Computed values

Co2 Fe2 Ni2 Pd1 Pt1 (Pmmm, orthorhombic), periodic 2/2 multilayer by PBEsol → mean Pt–neighbor distance (12 nearest neighbors) 2.561 Å
BiSbTe3, sheet, two layers, parallel, Te over Sb by PBE+D3(BJ) (remark: doubtful) → CBM depth below vacuum 4.2 eV
K1 La1 O6 Ru1 Ti1 (P4/mmm, tetragonal), periodic 2/2 multilayer by PBEsol (remark: doubtful) → largest atomic spin magnetic moment 1.074 μB
Au2 Pd1 Pt1 (P-6m2, hexagonal), periodic 1/1 multilayer by PBEsol → calculated energy gap 0.0 eV
ZnCdC2O6 (R-3), 1 + 1 superlattice by PBEsol → heat of formation -1.5 eV/atom
As2 Cr1 Mn1 Ni2 (Pm, monoclinic), periodic 2/2 multilayer by PBE → net magnetic moment μ 0.8 μB/atom
ordered Cs₀.₂₅K₀.₂₅Na₀.₅Au (Pmmm, orthorhombic), periodic 1/1 multilayer by LDA → electronic DOS in a window of about ±0.4 eV centered on the Fermi energy 0.169 states/eV per atom
3C-metallic silver by PW91 (remark: doubtful) → electronic DOS in a window of about ±0.4 eV centered on the Fermi energy 0.273 states/eV per atom